trigonal B3PAsSb (P3m1, #156), P = 2 GPa | PET-MAD-S 1.6 (machine-learned potential) | mean atomic volume: 14.2 Å³ per atom
InCdBiBr4Cl2 (C2) | DFT-HSE06 | mean atomic volume: 35.9 Å³ per atom
orthorhombic Mg3Zn2Cu (Cmmm, #65) | r²SCAN+rVV10 | mean atomic volume: 16.4 Å³ per atom
tetragonal Ba2Ag2SeTeF2 (P4mm, #99) | PBEsol+D3(BJ) | mean atomic volume: 21.6 Å³ per atom
ZnZrPbO5 (P-1) | SevenNet-0 (machine-learned potential) | mean atomic volume: 13.4 Å³ per atom
cubic V2WMo (Fm-3m, #225), P = 3 GPa | DFT-HSE06 | mean atomic volume: 14.0 Å³ per atom
hexagonal V4InZnC2 (P-6m2, #187) | WC | mean atomic volume: 12.3 Å³ per atom
orthorhombic GeSi3 (Pmn21, #31) | DFT-r2SCAN | mean atomic volume: 20.7 Å³ per atom
trigonal Cd6Zn2SSe7 (P3m1, #156) | DFT (LDA) | mean atomic volume: 25.5 Å³ per atom
tetragonal LiY2Ag (P4/mmm, #123) | DFT (LDA) | mean atomic volume: 22.8 Å³ per atom
cubic Ba2LaTaO6 (Fm-3m, #225) | r²SCAN+rVV10 | mean atomic volume: 16.3 Å³ per atom
rhombohedral YCd2AsO6 (R3, #146) | DFT-r2SCAN | mean atomic volume: 12.1 Å³ per atom